Computed values

* Pb3SnS3Se (11-20) surface [R3m], 6.3 Å thin film: HSE06 average nearest-neighbor distance 2.628 angstrom, film thickness measured between the outermost atomic centers 4.266 angstrom, shortest interatomic distance d_min 2.382 angstrom
* Hf4Cr2CN5 [P-3m1], neutral N monovacancy (VN) (next to 6 Cr), 48 atoms per supercell: PBEsol (remark: doubtful) total magnetization of the cell 16.12 Bohr magnetons
* Rh2AgGa2 (100) surface [P4/mbm], 10.6 Å thin film: optPBE-vdW (remark: doubtful: it includes the strain energy of another functional's geometry) surface energy γ 1.66 J m-2
* KZnP (11-20) surface [P6_3/mmc], 4.0 Å thin film: PBEsol+D3(BJ) E_vac − E_VBM 3.07 eV
* TiNbFe4 [F-43m]: r2SCAN (remark: doubtful) average DOS within approximately ±0.4 eV of the Fermi level 0.925 states/eV per atom, spin polarization P close to the Fermi level 2.91 %, maximum local spin moment 2.464 Bohr magnetons
* ScRh2Pt2In3 [Cm]: HSE06 calculated band-gap energy 0.00 eV
* CrZn4, (110) thin film, thickness ≈ 13 Å, indexed as {210} in the underlying cubic cell, Cd substituted for the outermost Zn: r2SCAN E_vac − E_F 3.52 eV
* Li2Mg3CdSc2Te8 [C2]: r2SCAN (remark: doubtful) directionally averaged hole effective mass (harmonic mean) 1.075 m_0
* La2YSb2 [P4/mbm]: PBEsol average DOS within approximately ±0.4 eV of the Fermi level 0.911 states/eV per atom
* HfZr3O [R-3m], S-for-O substitution (SO), on 1 of 7 sublattice sites: r2SCAN average DOS within approximately ±0.4 eV of the Fermi level 0.723 states/eV per atom
* Mg2Pd4Sn3 [C2/m]: SevenNet-l3i5 (machine-learned potential) average volume per atom 18.9 Å³ per atom
* Ru2IrSi3 (101) surface [P4/mmm], 5.6 Å thin film: r2SCAN average nearest-neighbor distance 2.392 angstrom, film thickness measured between the outermost atomic centers 4.707 angstrom, shortest interatomic distance d_min 2.337 angstrom
* Sb4Te2S [R-3m], neutral Sb on the Te site (SbTe), 28 atoms per supercell: LDA calculated energy gap between occupied and unoccupied states 0.000 eV
* Ta6GeSe11 [P31m], middle dopant pair: LDA average DOS within approximately ±0.4 eV of the Fermi level 0.697 states/eV per atom
* BaPbTiSnO6 [Pmmm]: r2SCAN+rVV10 directionally averaged hole effective mass (harmonic mean) 0.642 m_0
* Au14ZnIn [P4/mmm], Pd-for-Au substitution (PdAu) (site 2 of 5), on 1 of 28 sublattice sites: PBEsol average DOS within approximately ±0.4 eV of the Fermi level 0.324 states/eV per atom
* Ba3CaRh2O9 [P-3m1], Co-for-Rh substitution (CoRh), on 1 of 4 sublattice sites: HSE06 total magnetization of the cell 8 Bohr magnetons, maximum local spin moment 1.351 Bohr magnetons
* Ta4WMo5 [P4/mmm]: r2SCAN average volume per atom 16.5 Å³ per atom
* V2MoMn, (110) film, about 8 Å thick, with Co for the outermost Mn: PBEsol average nearest-neighbor distance 2.456 angstrom, thickness t measured between outermost atomic centres 6.174 angstrom, minimum distance d_min from a substitution site to any atom in the rest of the slab 2.413 angstrom
* Ni3Cu4 [I4/mmm], neutral Cu vacancy (site 2 of 2), 35-atom cell, Ni-rich: MACE-MPA-0 (machine-learned potential) ΔE_f 1.29 eV
* NbRuIr2 [P4/mmm], Co-for-Ir substitution (CoIr), on 1 of 16 sublattice sites: r2SCAN length of lattice vector a 3.868 angstrom, c lattice constant 3.901 angstrom, average distance from the dopant site to its 12 nearest neighbors 2.714 angstrom, volume change per atom -0.737 %
* Ba2SrCl6 [Immm]: r2SCAN (remark: doubtful) m_e* 0.93 m_0
* IrPt11Ag4 [P4/mmm], middle dopant pair: HSE06 average DOS within approximately ±0.4 eV of the Fermi level 0.601 states/eV per atom
* Ti3Ru [P4/mmm], Hf-for-Ti substitution (HfTi) (14-fold site), on 1 of 24 sublattice sites: PBEsol average DOS within approximately ±0.4 eV of the Fermi level 1.148 states/eV per atom
* RbCrSe2 (11-20) surface [R-3m], 7.6 Å thin film: HSE06 net magnetization 0.75 μB per atom
* Sr (111) surface [Im-3m], 10.8 Å thin film: PBEsol+D3(BJ) average DOS within approximately ±0.2 eV of the Fermi level 1.478 states/eV per atom
* ScTe [P6_3/mmc]: PBEsol average DOS within approximately ±0.4 eV of the Fermi level 0.618 states/eV per atom
* Ru2AuAl3 (110) surface [P4/mmm], 8.7 Å thin film: LDA calculated band-gap energy 0.00 eV
* Pt2Al [Pnma]: r2SCAN average DOS within approximately ±0.4 eV of the Fermi level 0.346 states/eV per atom
* A15 Nb3Ga: PBEsol formation enthalpy -0.21 eV per atom
* TiTaZnC, (11-20) thin film, thickness: approx. 9 Å, indexing: ordered cell, substitution: Al for outermost Ti: HSE06 E_vac − E_F 4.07 eV
* InGaZnO4 [R3m], neutral Ag interstitial (Ag_i), 28 atoms per supercell: PBEsol calculated largest spacing between adjacent energy levels near the Fermi level 0.487 eV, calculated energy gap between occupied and unoccupied states 0.000 eV [experiment: undoped InGaZnO4 (R-3m): band gap = 3.5 eV (single crystal)]